Calculated properties

Compound & Case & Method & Remark & Result \\
\hline
yttrium and gadolinium co-doped monoclinic ZrO$_{2}$ (P21/c) on 3.12% and 3.12% of cation sites respectively, with 1.56% of O sites vacant for charge compensation & zero stress, one Zr$_{30}$YGdO$_{63}$ special quasirandom structure (SQS) & DFT (r2SCAN) & not checked against measurements & orientationally averaged ε$_{∞}$ 4.76 \\
interstitial Mg atom in a-SiOₓ (x = 1.75) & charge state 0, ground-state site in each structural model, averaged over models & DFT (r2SCAN) & this method missed its lab check; the glass is a bond-switching model & shortest Mg–X distance (X = any atom) 1.83 angstrom \\